Simulation summary

When B1 barium telluride (-1.2% [001] uniaxial strain) is calculated with DFT-PBE, the crystal density is 4.985 g/cm³, the average nearest-neighbor distance is 3.502 angstrom, the smallest first-neighbour distance of barium is 3.502 angstrom, the maximum first-shell bond length around barium is 3.550 angstrom and the mean ε$_{trans}$ is 0.146 %. In the lab, unstrained BaTe (Fm-3m) shows a density of 5.13 g/cm³ (298 K). When ordered Mg$_{0.75}$Zn$_{0.25}$S$_{0.5}$Se$_{0.5}$ in I4/mmm, No. 139 is calculated with DFT-PBE, the crystal density is 3.929 g/cm³, the average nearest-neighbor distance is 2.660 angstrom, the a is 5.327 angstrom, the unit-cell edge length c is 10.73 angstrom and the mean distance between the magnesium site and the 6 closest atoms is 2.674 angstrom. When Al$_{5}$Y$_{2}$BN$_{8}$ in P3m1, No. 156 is calculated with DFT-PBE, the crystal density is 3.825 g/cm³, the average nearest-neighbor distance is 1.882 angstrom, the a is 3.235 angstrom, the unit-cell edge length c is 20.86 angstrom and the mean distance between the yttrium site and the 4 closest atoms is 2.177 angstrom. We ran DFT-PBEsol on LiGaS$_{2}$ (lithium thiogallate) in Cm, No. 8 and found that its crystal density is 2.921 g/cm³ and its average nearest-neighbor distance is 2.262 angstrom. When LiGaS2 (Pna21) is measured, the density is 2.94 g/cm³ (calculated X-ray density). We ran DFT-PBEsol on ordered Sr$_{0.5}$Ba$_{0.5}$TiO$_{3}$ in Pmm2, No. 25 and found that its crystal density is 5.641 g/cm³, its average nearest-neighbor distance is 2.074 angstrom, its a is 3.928 angstrom, its cell parameter along the b axis is 7.851 angstrom, its unit-cell edge length c is 3.978 angstrom and its mean distance between the titanium site and the 6 closest atoms is 1.974 angstrom. We ran DFT (LDA) on pyrite-type magnesium peroxide ((110) plane strained biaxially by -0.5%) and found that its crystal density is 3.454 g/cm³, its average nearest-neighbor distance is 1.664 angstrom, its smallest first-neighbour distance of oxygen is 1.474 angstrom, its maximum first-shell bond length around oxygen is 1.474 angstrom and its perpendicular strain ε$_{⊥}$ along the (110) normal is 0.350 %. In the lab, unstrained MgO2 (Pa-3) shows a density of 3.3 g/cm³. When B2 AlSc in Pm-3m, No. 221 is calculated with DFT-PBE, the crystal density is 3.092 g/cm³, the average nearest-neighbor distance is 2.928 angstrom, the a is 3.381 angstrom and the mean distance between the aluminum site and the 8 closest atoms is 2.928 angstrom. In the lab, it shows a = 3.45 Å (CsCl type, 298 K). We ran DFT-PBEsol on rocksalt cerium antimonide ((001) plane strained biaxially by +1%) and found that its crystal density is 6.968 g/cm³, its average nearest-neighbor distance is 3.126 angstrom, its smallest first-neighbour distance of cerium is 3.126 angstrom, its maximum first-shell bond length around cerium is 3.159 angstrom and its perpendicular strain ε$_{⊥}$ along the (001) normal is -0.049 %. We ran PBE+D3(BJ) on ordered InSe$_{0.75}$S$_{0.25}$ in P3m1, No. 156 (remark: doubtful) and found that its crystal density is 5.238 g/cm³. When Mg$_{3}$Sb$_{2}$P$_{4}$ in P-43m, No. 215 ((001) plane strained biaxially by +3.6%) is calculated with DFT-PBEsol, the crystal density is 3.126 g/cm³, the average nearest-neighbor distance is 2.659 angstrom, the smallest first-neighbour distance of antimony is 2.649 angstrom, the maximum first-shell bond length around antimony is 2.695 angstrom and the perpendicular strain ε$_{⊥}$ along the (001) normal is -4.336 %. When ordered Hf$_{0.5}$Zr$_{0.5}$NbO$_{4}$ in Pmm2, No. 25 is calculated with DFT-PBEsol, the crystal density is 7.766 g/cm³, the average nearest-neighbor distance is 2.148 angstrom, the a is 3.543 angstrom, the cell parameter along the b axis is 4.986 angstrom, the unit-cell edge length c is 7.064 angstrom and the mean distance between the niobium site and the 8 closest atoms is 2.150 angstrom. When ordered Mg$_{0.5}$Zn$_{0.5}$Al$_{2}$O$_{4}$ in F-43m, No. 216 (-2% [001] uniaxial strain) is calculated with DFT-PBE, the crystal density is 3.986 g/cm³, the average nearest-neighbor distance is 1.922 angstrom, the smallest first-neighbour distance of magnesium is 1.958 angstrom, the maximum first-shell bond length around magnesium is 1.958 angstrom and the mean ε$_{trans}$ is 0.722 %. When Ta$_{5}$TiC$_{6}$ in P-3m1, No. 164 is calculated with DFT-PBE, the crystal density is 12.84 g/cm³, the average nearest-neighbor distance is 2.224 angstrom, the a is 3.152 angstrom, the unit-cell edge length c is 15.40 angstrom and the mean distance between the titanium site and the 6 closest atoms is 2.207 angstrom. We ran DFT-PBEsol on PbSnS2 in Imma and found that its crystal density is 6.562 g/cm³, its average nearest-neighbor distance is 2.893 angstrom, its a is 8.231 angstrom, its cell parameter along the b axis is 11.64 angstrom and its unit-cell edge length c is 8.237 angstrom. In experiments on PbSnS2 (teallite, Pnma), the density is 6.501 g/cm³. When NaLaTi$_{2}$O$_{6}$ (sodium lanthanum titanate) in Fm-3m, No. 225 is calculated with DFT (r2SCAN), the crystal density is 5.046 g/cm³, the average nearest-neighbor distance is 2.098 angstrom, the a is 7.750 angstrom and the smallest separation between any titanium atom and another atom is 1.937 angstrom. We ran DFT (r2SCAN) on Ti$_{2}$Sr$_{2}$P$_{2}$OF$_{2}$ in I4/mmm, No. 139 and found that its crystal density is 4.183 g/cm³, its average nearest-neighbor distance is 2.347 angstrom, its a is 4.006 angstrom, its unit-cell edge length c is 19.14 angstrom and its mean distance between the phosphorus site and the 4 closest atoms is 2.624 angstrom.